Within ωB97X-D3(BJ), gaseous ZrCl4(NH3)⁻ (doublet, anion of: amminetetrachlorozirconium) is found to have a max. Hirshfeld spin on any one Cl atom of 0.06 and a Hirshfeld spin on the ammonia ligand of 0.04. Within ωB97X-D3(BJ), gaseous InCl3(NHMe2)⁻ (doublet, anion of: trichloro(dimethylamine)indium) is found to have a max. Hirshfeld spin on any one Cl atom of 0.15 and a Hirshfeld spin population on the dimethylamine ligand of 0.01. Within ωB97X-D3(BJ), gaseous WH2Cl4⁻ (doublet, anion of: tetrachlorodihydridotungsten) is found to have a max. Hirshfeld spin on any one Cl atom of 0.09. gaseous YCl3(CO)⁺ (doublet, cation of: carbonyltrichloroyttrium) was studied in ωB97X-D3(BJ), where its max. Hirshfeld spin on any one Cl atom equals 0.50 and its Hirshfeld spin population on the carbonyl ligand equals 0.00. Within ωB97X-D3(BJ), gaseous BCl2(OMe)⁺ (doublet, cation of: dichloro(methoxy)borane) is found to have a max. Hirshfeld spin on any one Cl atom of 0.52 and a Hirshfeld spin density on the methoxy group of 0.00.